DFT results

Within DD-r2SCANH with spin-orbit coupling, Cd2GeSiP4 in I-4 is found to have a calculated energy band gap of 2.11 eV.